First-principles data

r2SCAN run on trigonal TaNbCN [P3m1], (112̄0)-oriented surface, 4.5 Å film finished: average nearest-neighbour interatomic distance = 2.098 Å, film thickness (nucleus to nucleus) = 2.801 Å, min. internuclear distance = 2.025 Å
HSE06 run on K2TlBr3 [Immm], (010) surface, 9.8 Å film finished: average nearest-neighbour interatomic distance = 3.295 Å, film thickness (nucleus to nucleus) = 6.764 Å, min. internuclear distance = 3.281 Å
r2SCAN run on tetragonal TaRh₂Al [P4/mmm], (1 1 0)-oriented surface, 6.1 Å film finished: average nearest-neighbour interatomic distance = 2.593 Å, film thickness (nucleus to nucleus) = 4.351 Å, min. internuclear distance = 2.542 Å
r2SCAN run on monoclinic PtAuAg₂ [C2/m], (0 1 0)-oriented surface, 4.2 Å film finished: average nearest-neighbour interatomic distance = 2.764 Å, film thickness (nucleus to nucleus) = 2.867 Å, min. internuclear distance = 2.520 Å
PBEsol run on orthorhombic FePt₃Cu₂ [Cmmm], (0 1 0)-oriented surface, 17.5 Å film finished: average nearest-neighbour interatomic distance = 2.602 Å, film thickness (nucleus to nucleus) = 15.52 Å, min. internuclear distance = 2.577 Å
PBEsol run on LuAu₃, (100)-oriented film, about 7 Å thick, with Ag for the outermost Au finished: average nearest-neighbour interatomic distance = 2.862 Å, separation of the outermost nuclei along the surface normal = 5.016 Å, minimum distance d_min from a substitution site to any atom in the rest of the slab = 2.962 Å
r2SCAN run on tetragonal BeZnSn₂As₄ [I4̄2m], (1 0 0)-oriented surface, 11.5 Å film finished: average nearest-neighbour interatomic distance = 2.395 Å, film thickness (nucleus to nucleus) = 10.54 Å, min. internuclear distance = 2.261 Å
r2SCAN run on ScCo6Ge6 [P6/mmm], (10-11) surface, 11.3 Å film finished: average nearest-neighbour interatomic distance = 2.390 Å, film thickness (nucleus to nucleus) = 10.29 Å, min. internuclear distance = 2.268 Å